DFT results

## amorphous In-Ga-Zn oxide (In:Ga:Zn = 1:1:2), O atom (neighbours Zn at 1.96 Å (which has 4 O), Ga at 2.03 Å (5 O), In at 2.11 Å (6 O), In at 2.29 Å (5 O); 2.42 Å from the defect) at interstitial H (charge -1; as H on metal; nearest metals Ga at 1.7 Å, Zn at 2.2 Å, In at 2.2 Å, Zn at 2.8 Å and In at 3.1 Å)
HSE06 on r2SCAN geometries results
remark: such values missed their lab check; a learned potential made the glass; usually not the lowest form at this charge; the sign means little, as η is near 1
¹⁷O quadrupole coupling constant (C_Q): -1.43 MHz
quadrupolar asymmetry parameter ηQ: 0.95